Computed values

Na2FeAlO4 [P41]
functional: r²SCAN+U
shear modulus: 31 GPa
Young's modulus: 81 GPa

Re₂Si [P-62m, No. 189]
functional: r2SCAN meta-GGA
shear modulus: 108 GPa
Young's modulus: 289 GPa

GaIn₄N₅ [P2₁, No. 4]
functional: r2SCAN meta-GGA
shear modulus: 65 GPa
Young's modulus: 171 GPa

W₄Ta₃Zr [Im-3m, No. 229]
functional: r2SCAN meta-GGA
shear modulus: 59 GPa
Young's modulus: 163 GPa